Computed values

Ti13Ga3B20 in P-3m1, trigonal
functional: r2SCAN meta-GGA
volume: 9.9 Å³/atom

Ni2RhIn3 in Cmmm, double counting: fixed, bands: r2scan, kelvin: 600
functional: r2SCAN+DMFT at 600 K with a fixed double counting, paramagnetic
energy gap from paramagnetic DMFT: 0.0 eV
DMFT mass renormalization: 1.22
linear specific-heat coefficient γ (DMFT, per f.u.): 6.8 mJ/(mol K²)
maximum persistent local moment μ_loc (one Cartesian component, paramagnetic DMFT): 0.06 μ_B
largest equal-time local moment along one axis in DMFT: 1.15 μ_B

FeIr3 in P63/mmc, hexagonal
functional: r2SCAN meta-GGA
magnetic moment: 0.00 μB per atom

ordered Sn0.6Ge0.4 in P-1, triclinic
functional: r2SCAN meta-GGA
enthalpy of formation: 0.03 eV per atom

YCu2Si in Cmcm, orthorhombic
functional: r2SCAN meta-GGA
volume: 16.8 Å³/atom

Zr3Mo4Se14 in P312
functional: r2SCAN+rVV10
magnetic moment: 0.00 μB per atom

SrZr2NbN5 in Cmcm, orthorhombic
functional: r2SCAN meta-GGA
enthalpy of formation: -1.50 eV per atom

PbAuInO5 in Pna21, orthorhombic
functional: r2SCAN+rVV10
enthalpy of formation: -1.01 eV per atom

SrBr2F8 in I-4, tetragonal
functional: r2SCAN+rVV10
magnetic moment: 0.00 μB per atom

Fe8NiPt7 in P4/mmm, tetragonal
functional: r2SCAN meta-GGA
enthalpy of formation: -0.31 eV per atom

Fe2SBr2 in C2, monoclinic
functional: r2SCAN meta-GGA
volume: 22.1 Å³/atom

ordered Cd0.4Zn0.6O in P21, monoclinic
functional: r2SCAN meta-GGA
magnetic moment: 0.00 μB per atom

Ge3MoSe6 in P3m1
functional: r2SCAN+rVV10
calculated energy band gap: 0.00 eV

Mg5B4 in P-3m1, trigonal
functional: r2SCAN meta-GGA
calculated energy band gap: 0.00 eV

Mg2Fe2Se5 in P-3m1, trigonal
functional: r2SCAN+rVV10
enthalpy of formation: -0.79 eV per atom

In3NbS6 in Imm2, orthorhombic
functional: r2SCAN+rVV10
theoretical density: 4.70 g/cc
energy above the convex hull of competing phases: 16 meV per atom
cohesive energy: 4.22 eV per atom
electronic density of states at the Fermi level N(E_F): 0.04 per eV per atom

Hf3P2S3 in P2/m, monoclinic
functional: r2SCAN+rVV10
volume: 21.5 Å³/atom

Li2BeGeO4 in I-4
functional: r2SCAN meta-GGA
volume: 9.3 Å³/atom

VN in P63/mmc
functional: r2SCAN meta-GGA
theoretical density: 5.31 g/cc
energy above the convex hull of competing phases: 146 meV per atom
cohesive energy: 5.94 eV per atom
electronic density of states at the Fermi level N(E_F): 0.39 per eV per atom
experimental value: VN (B1 rock-salt, Fm-3m): density = 6.102 g/cm³ (calculated from X-ray lattice constant); VN (cubic, Fm-3m): cohesive energy = 6.24 eV per atom (atomization enthalpy at 298 K, thermochemical cycle)

Ba3Sc2P4 in Pnna, orthorhombic
functional: r2SCAN meta-GGA
enthalpy of formation: -1.36 eV per atom

In5Ge3 in P-3m1
functional: r2SCAN meta-GGA
magnetic moment: 0.00 μB per atom

SrFeMoO4 in Pmc21
functional: r2SCAN+U
volume: 12.1 Å³/atom

Au2Al3Si5 in Cmm2, orthorhombic
functional: r2SCAN meta-GGA
enthalpy of formation: 0.22 eV per atom

Sr2MnO3 in Immm, orthorhombic
functional: r2SCAN meta-GGA
enthalpy of formation: -2.66 eV per atom